First-principles data

r2SCAN+rVV10 run on lithium strontium copper hydride (LiSr2CuH6) [Fm-3m, no. 225] finished: maximum phonon frequency ω_max at the Gamma point (no NAC) = 1272 cm⁻¹, frequency of the most intense IR-active mode = 558 cm⁻¹, ratio of strongest-line to total infrared intensity (I_max/I_tot) = 87 %, integrated molar absorption coefficient of the strongest IR line = 17504 km/mol per formula unit, ΣI_IR/V (all modes) = 188.51 km/mol per Å³
r2SCAN run on CaLa2O3Te [C2/m, no. 12] finished: calculated minimum direct band gap = 2.68 eV
an independent-particle absorption spectrum (r2SCAN, shifted to HSE06's gap) run on Sr3SnTe4 [I4/mmm], gap: HSE06, wavelength: 589, thickness: 500 finished: calculated optical absorption edge minus bandgap = 0.01 eV, refractive index at 589 nm = 2.89, optical birefringence at 589 nm = 0.126
PBEsol with the coupling to phonons run on La-Rh-Be compound LaRh3Be2 [P6/mmm, no. 191] finished: electronic heat capacity coefficient γel = 10.80 mJ/(mol K²)